DFT results

When a Si atom (bonded to 2 O at 1.63 to 1.77 Å and 2 C at 1.86 to 1.88 Å; 3.2 Å from the defect's centre; 0.7 Å into the 4H-SiC from the interface) at a Si vacancy (charge +1; spin moment 1 μB; 0.7 Å into the 4H-SiC from the interface) in a stack of SiO2 on 4H-SiC(11-20) is calculated with PBEsol ΔSCF on HSE06 geometries (remark: atoms' shifts narrowly missed their lab check; one small model of the interface; includes a wider rearrangement of the stack; atoms move off their sites; the frozen core made Si's shifts 12% too large in test molecules), the Si 2p binding-energy shift excluding final-state screening, vs. the same atom with no defect is 1.41 eV and the Si 2p chemical shift due to final-state effects, relative to the same atom in the defect-free system is 0.10 eV.
We ran r2SCAN on a Zn atom (bonded to 4 O; 3.60 Å from the defect) at interstitial H (charge -1; as H on metal; nearest metals Zn at 1.7 Å, Zn at 1.7 Å, Ga at 2.9 Å, Zn at 3.2 Å and Zn at 3.2 Å) in non-crystalline Ga-Zn oxide of metal composition Ga:Zn = 1:5 (remark: such values missed their lab check; a learned potential made the glass; usually not the lowest form at this charge) and found that its electric quadrupole interaction constant C_Q(⁶⁷Zn) is 19.1 MHz and its electric-field-gradient (EFG) asymmetry η is 0.39.